First-principles data

rhombohedral Ba2N(11-20) (No. 166), 4.0 Å slab by PBE -> mean nearest-neighbor separation 2.501 Å, height difference between the highest and lowest nuclei in the film 2.337 Å, smallest interatomic separation 2.501 Å
rhombohedral ZrC(11-20) (No. 160), 6.6 Å slab by PBE -> mean nearest-neighbor separation 2.160 Å, height difference between the highest and lowest nuclei in the film 4.883 Å, smallest interatomic separation 2.092 Å
SrIn2, (10-10) thin film, thickness ≈ 9 Å, Mg substituted for the outermost In by PBEsol -> mean nearest-neighbor separation 3.169 Å, thickness d from the bottommost to the topmost atom 7.757 Å, distance from a substituent to the closest unsubstituted atom of the slab 3.109 Å
orthorhombic ordered NiGe0.5Si0.5(010) (No. 31), 16.2 Å slab by PBE -> mean nearest-neighbor separation 2.327 Å, height difference between the highest and lowest nuclei in the film 15.35 Å, smallest interatomic separation 2.265 Å
tetragonal ordered Sc0.6In0.4N(110) (No. 139), 9.1 Å slab by PBEsol -> mean nearest-neighbor separation 2.206 Å, height difference between the highest and lowest nuclei in the film 6.984 Å, smallest interatomic separation 2.146 Å
tetragonal In3PSb2(100) (No. 119), 6.8 Å slab by PBE -> mean nearest-neighbor separation 2.728 Å, height difference between the highest and lowest nuclei in the film 5.260 Å, smallest interatomic separation 2.580 Å
Ni2ZnGa, (110) thin film, thickness ≈ 8 Å, Pb substituted for the outermost Ga by PBEsol -> mean nearest-neighbor separation 2.439 Å, thickness d from the bottommost to the topmost atom 7.769 Å, distance from a substituent to the closest unsubstituted atom of the slab 2.697 Å
tetragonal KLaTi2O6(100) (No. 121), 11.1 Å slab by PBE -> mean nearest-neighbor separation 2.007 Å, height difference between the highest and lowest nuclei in the film 10.39 Å, smallest interatomic separation 1.785 Å